ZrTi4Se10 (space group P-3m1), under 2 GPa pressure
functional: r2SCAN+rVV10
density of states within about 0.4 eV of the Fermi energy: 0.295 states/eV per atom

SrCa2Te3 (space group C2/c)
functional: MACE-MPA-0 (machine-learned potential)
bulk modulus B_0: 34 GPa

As2SSe2 (space group C2/m), at 1 GPa
functional: rMS-RPBEl
reflectivity at 589 nm: 49.26 %
index of refraction n for 589 nm light: 4.839
k (589 nm): 2.015
index of refraction n for 193 nm light: 1.150
k (193 nm): 2.087
measured: As2SSe2 (amorphous) at ambient pressure: refractive index 2.7 (at 1550 nm)

Ge6Se5Te (space group C2/m), ε_[100] = +3%, uniaxial
functional: DFT (LDA)
remark: doubtful: the gap is so narrow that the bands may be crossed or inverted
calculated band gap: 0.0 eV